r²SCAN + SOC gives HgGe2I4 (R-3m) a valence-band spin splitting of 0.00 meV, a linear spin-splitting coefficient for holes of 0.00 eV Å, a conduction-band spin splitting of 0.00 meV and a conduction band spin splitting parameter αc of 0.00 eV Å. r²SCAN + SOC predicts that RbPbTaS4 (P21/m) has a valence-band spin splitting of 0.00 meV, a linear spin-splitting coefficient for holes of 0.00 eV Å, a conduction-band spin splitting of 0.00 meV and a conduction band spin splitting parameter αc of 0.00 eV Å. r²SCAN + SOC predicts that Cs2LiTlBr6 (Fm-3m) has a valence-band spin splitting of 0.00 meV, a linear spin-splitting coefficient for holes of 0.00 eV Å, a conduction-band spin splitting of 0.00 meV and a conduction band spin splitting parameter αc of 0.00 eV Å. r²SCAN + SOC predicts that Cs2PoCl6 (Fm-3m) has a valence-band spin splitting of 0.00 meV, a linear spin-splitting coefficient for holes of 0.00 eV Å, a conduction-band spin splitting of 0.00 meV and a conduction band spin splitting parameter αc of 0.00 eV Å. r²SCAN + SOC gives Cs2Ce2O5 (C2/m) a valence-band spin splitting of 0.00 meV, a linear spin-splitting coefficient for holes of 0.00 eV Å, a conduction-band spin splitting of 0.00 meV and a conduction band spin splitting parameter αc of 0.00 eV Å. r²SCAN + SOC predicts that CsCaHCl2 (P4/mmm) has a valence-band spin splitting of 0.00 meV, a linear spin-splitting coefficient for holes of 0.00 eV Å, a conduction-band spin splitting of 0.00 meV and a conduction band spin splitting parameter αc of 0.00 eV Å. r²SCAN + SOC gives zinc monoarsenide (ZnAs) (Pbca) a valence-band spin splitting of 0.00 meV, a linear spin-splitting coefficient for holes of 0.00 eV Å, a conduction-band spin splitting of 0.00 meV and a conduction band spin splitting parameter αc of 0.00 eV Å. r²SCAN + SOC predicts that BaSrCdBiAs (Cmc21) has a valence-band spin splitting of 78 meV, a linear spin-splitting coefficient for holes of 1.6 eV Å, a conduction-band spin splitting of 76 meV and a conduction band spin splitting parameter αc of 1.6 eV Å. r²SCAN + SOC gives RbMgInO3 (Cmcm) a valence-band spin splitting of 0.00 meV, a linear spin-splitting coefficient for holes of 0.00 eV Å, a conduction-band spin splitting of 0.00 meV and a conduction band spin splitting parameter αc of 0.00 eV Å. r²SCAN + SOC predicts that C6H8N2 (P21/c) has a valence-band spin splitting of 0.00 meV, a linear spin-splitting coefficient for holes of 0.00 eV Å, a conduction-band spin splitting of 0.00 meV and a conduction band spin splitting parameter αc of 0.00 eV Å. r²SCAN + SOC gives Sr2GeP2 (P21/c) a valence-band spin splitting of 0.00 meV, a linear spin-splitting coefficient for holes of 0.00 eV Å, a conduction-band spin splitting of 0.00 meV and a conduction band spin splitting parameter αc of 0.00 eV Å. r²SCAN + SOC gives BaO3 (Aea2) a valence-band spin splitting of 0.00 meV, a conduction-band spin splitting of 0.00 meV and a conduction band spin splitting parameter αc of 0.06 eV Å. r²SCAN + SOC gives Na2BeH4 (Pnma) a valence-band spin splitting of 0.00 meV, a linear spin-splitting coefficient for holes of 0.00 eV Å, a conduction-band spin splitting of 0.00 meV and a conduction band spin splitting parameter αc of 0.00 eV Å. r²SCAN + SOC predicts that AgPH2Se4 (P1) has a valence-band spin splitting of 24 meV, a linear spin-splitting coefficient for holes of 0.20 eV Å and a conduction-band spin splitting of 10 meV. r²SCAN + SOC gives tetragonal rubidium hexabromotellurate(IV) a valence-band spin splitting of 0.00 meV, a linear spin-splitting coefficient for holes of 0.00 eV Å, a conduction-band spin splitting of 0.00 meV and a conduction band spin splitting parameter αc of 0.00 eV Å. r²SCAN + SOC gives C22H30N2O12 (P-1) a valence-band spin splitting of 0.00 meV, a linear spin-splitting coefficient for holes of 0.00 eV Å, a conduction-band spin splitting of 0.00 meV and a conduction band spin splitting parameter αc of 0.00 eV Å. r²SCAN + SOC predicts that C20H22N2O (P1) has a valence-band spin splitting of 0.00 meV and a conduction-band spin splitting of 0.00 meV. r²SCAN + SOC gives C17H12ClNO (P-1) a valence-band spin splitting of 0.00 meV, a linear spin-splitting coefficient for holes of 0.00 eV Å, a conduction-band spin splitting of 0.00 meV and a conduction band spin splitting parameter αc of 0.00 eV Å. r²SCAN + SOC predicts that BaSc2F8 (C2) has a valence-band spin splitting of 6 meV and a conduction-band spin splitting of 10 meV. r²SCAN + SOC gives RbK2NaBr4 (Cmcm) a valence-band spin splitting of 0.00 meV, a linear spin-splitting coefficient for holes of 0.00 eV Å, a conduction-band spin splitting of 0.00 meV and a conduction band spin splitting parameter αc of 0.00 eV Å. r²SCAN + SOC predicts that Cs3PaSe8 (I-42m) has a valence-band spin splitting of 0.00 meV, a conduction-band spin splitting of 17 meV and a conduction band spin splitting parameter αc of 0.09 eV Å. r²SCAN + SOC predicts that C6H13O3PSe (Cc) has a valence-band spin splitting of 6 meV and a conduction-band spin splitting of 11 meV. r²SCAN + SOC predicts that SrTe3S6 (Cmc21) has a valence-band spin splitting of 38 meV and a conduction-band spin splitting of 160 meV. r²SCAN + SOC predicts that C9H10AgClN6O4 (P-1) has a valence-band spin splitting of 0.00 meV, a linear spin-splitting coefficient for holes of 0.00 eV Å, a conduction-band spin splitting of 0.00 meV and a conduction band spin splitting parameter αc of 0.00 eV Å. r²SCAN + SOC predicts that Rb2GeTeSe2 (C2/m) has a valence-band spin splitting of 0.00 meV, a linear spin-splitting coefficient for holes of 0.00 eV Å, a conduction-band spin splitting of 0.00 meV and a conduction band spin splitting parameter αc of 0.00 eV Å. r²SCAN + SOC gives Cs2TeAt6 (Fm-3m) a valence-band spin splitting of 0.00 meV, a linear spin-splitting coefficient for holes of 0.00 eV Å, a conduction-band spin splitting of 0.00 meV and a conduction band spin splitting parameter αc of 0.00 eV Å. r²SCAN + SOC predicts that K2TlGaBr4 (P2/m) has a valence-band spin splitting of 0.00 meV, a linear spin-splitting coefficient for holes of 0.00 eV Å, a conduction-band spin splitting of 0.00 meV and a conduction band spin splitting parameter αc of 0.00 eV Å. r²SCAN + SOC gives Ag(NH3)I (P21/m) a valence-band spin splitting of 0.00 meV, a linear spin-splitting coefficient for holes of 0.00 eV Å, a conduction-band spin splitting of 0.00 meV and a conduction band spin splitting parameter αc of 0.00 eV Å. r²SCAN + SOC predicts that CsRb2GaO3 (C2/m) has a valence-band spin splitting of 0.00 meV, a linear spin-splitting coefficient for holes of 0.00 eV Å, a conduction-band spin splitting of 0.00 meV and a conduction band spin splitting parameter αc of 0.00 eV Å. r²SCAN + SOC gives SrAg2MgCl6 (R3) a valence-band spin splitting of 0.00 meV, a linear spin-splitting coefficient for holes of 0.06 eV Å and a conduction-band spin splitting of 0.00 meV. r²SCAN + SOC gives Ca2Si5N8 (P21) a valence-band spin splitting of 2 meV and a conduction-band spin splitting of 0.00 meV. r²SCAN + SOC predicts that CsAg2Sc3Se6 (C2/m) has a valence-band spin splitting of 0.00 meV, a linear spin-splitting coefficient for holes of 0.00 eV Å, a conduction-band spin splitting of 0.00 meV and a conduction band spin splitting parameter αc of 0.00 eV Å.